Computed values

Within PBEsol+D3, Sr2NaKBr6 (R3, rhombohedral) is found to have a directionally averaged hole effective mass (harmonic mean) of 1.012 mₑ.
Within r²SCAN, a Mo substitutional on Cu in Cu3AsS4 (P-43m, cubic) (substitution level 1/12) is found to have a DOS within ~0.4 eV of E_F of 0.340 states/eV per atom.
Within r²SCAN+rVV10, Mn3Se4Te2 (P3m1, trigonal) is found to have a DOS within ~0.4 eV of E_F of 0.355 states/eV per atom, a near-E_F spin polarization of 70.38 % and a highest spin moment of any atom of 3.574 μB.
Within AM05, a (010) slab of CoTa (Cmcm, orthorhombic) (12.4-Å-thick slab) is found to have an E_vac − E_F of 3.51 eV.
Within SOGGA, an Ir substitutional on Pt (next to 3 Ni and 9 Pt) in Ni4Pt3 (R-3m, rhombohedral) (8.33% Ir doping) is found to have a DOS within ~0.4 eV of E_F of 1.503 states/eV per atom, a near-E_F spin polarization of -46.05 %, a M_tot per cell of 12.68 μB and a highest spin moment of any atom of 0.714 μB.
Within HSE, Ga2Co3V (P4/mmm, tetragonal) is found to have a calculated bandgap of 0.00 eV.
Within HSE, La substituting for Y in 2H-YCuO2 (P63/mmc) (1 in 8) is found to have a calculated largest gap near E_F of 3.818 eV and a calculated HOMO-LUMO gap of 3.818 eV. In the lab, undoped YCuO2 (phase not stated) shows an optical gap of 3.5 eV.
Within DFT-LDA, a (11-20) slab of AgScTe2 (R3m, rhombohedral) (6.3-Å-thick slab) (remark: doubtful: it includes the strain energy of another functional's geometry) is found to have a surface energy γ of 0.53 J m-2.